Calculated properties

r2SCAN ΔSCF on r2SCAN+rVV10 geometries predicts that a surface In atom (bonded to 5 O, and to Cl of the adsorbate; 1.6 Å below the adsorbate-free surface's top heavy atom) beside reacted HCl (split into Cl (on In) and H (on O)) on In2O3(111) (bixbyite, fluorinated, bridging F at 3.4 nm⁻²) (coverage 0.56 × 10¹⁴ cm⁻²) (remark: its lab check passed, but had no case like this; other products may be lower) has an In 3d5/2 BE shift from the substrate signal of 0.93 eV, an initial-state contribution to the substrate-referenced indium 3d5/2 binding-energy shift of 0.87 eV and a final-state contribution to the In 3d5/2 core-level shift relative to the substrate peak of 0.06 eV.